crystal & symmetry & system & functional & remark & theoretical band gap [eV] & measured \\
\hline
LaSn & Cmcm & +4.5% shear strain between [100] and [010] & DFT (r2SCAN) & - & 0.0 & - \\
C$_2$H$_6$Zn & No. 14 & at 2 GPa & DFT (LDA) & - & 4.0 & - \\
Sr$_3$Ag$_2$Zn$_2$P$_4$ & No. 164 & -2.4% biaxial strain in the (10-10) plane & DFT (r2SCAN) & - & 0.0 & - \\
C$_6$H$_2$F$_4$O$_2$ & No. 14 & at 0.5 GPa & HSE06+D3 & - & 4.3 & - \\
Ca$_3$In$_2$O$_6$ & No. 139 & - & hybrid DFT (HSE06) & - & 2.3 & - \\
Au$_2$CuSn & No. 225 & at 4 GPa & DFT (LDA) & - & 0.0 & - \\
YGaI2Cl2 & P-1 & +2% biaxial strain in the (001) plane, other dimensions held & rVV10 & - & 1.8 & - \\
C$_{10}$H$_{14}$O$_4$Pt & No. 2 & at 1.5 GPa & DFT (LDA) & - & 2.2 & - \\
Co$_2$Ag$_2$Cu & No. 160 & - & DFT (r2SCAN) & - & 0.0 & - \\
W2S3Se & Cm & +2.4% biaxial strain in the (100) plane & GW (G₀W₀@PBEsol) & - & 1.1 & - \\
Pd$_2$Se$_3$ & No. 166 & at 3 GPa & rVV10 & - & 0.0 & - \\
Au2GeSe3 & Cmc21 & +0.75% biaxial strain in the (100) plane & HSE06+D3(BJ) & - & 1.6 & - \\
rutile RuO$_2$ & - & +6.75% shear strain between [100] and [001] & PBEsol+SOC & - & 0.0 & unstrained RuO2 (rutile, P42/mnm): band gap = 0 eV (metallic, no gap) \\
Fr$_5$BrClI$_3$ & No. 1 & Cm order with 37% unlike pairs & hybrid DFT (HSE06) & - & 4.5 & - \\
MnTiVS$_4$ & No. 8 & - & N12 & - & 0.0 & - \\
TiRuRhAl & No. 216 & +2.4% biaxial strain in the (110) plane, other dimensions held & hybrid DFT (HSE06) & doubtful & 0.3 & - \\
C18H8N4Te2 & C2/m & +1% biaxial strain in the (001) plane & HISS & - & 0.0 & - \\
Sr$_3$MnN$_3$ & No. 176 & spins ferromagnetic & vdW-DF-cx & - & 0.0 & - \\
CP$_2$OSe$_2$ & No. 19 & - & rev-vdW-DF2 & - & 0.6 & - \\
ZrNiGa & No. 194 & - & hybrid DFT (HSE06) & - & 0.0 & - \\
Pu$_2$Pt$_2$Ge & No. 127 & - & HISS & not the ground state & 0.0 & - \\
Cd$_2$FeHgTe$_4$ & No. 25 & +2.25% uniaxial strain along [010], other dimensions held & HISS & - & 1.7 & - \\
ZrVS$_2$Se$_2$ & No. 187 & - & HSEsol & - & 0.0 & - \\
SnTiSe$_4$ & No. 112 & at 4.5 GPa & hybrid DFT (HSE06) & doubtful & 0.3 & - \\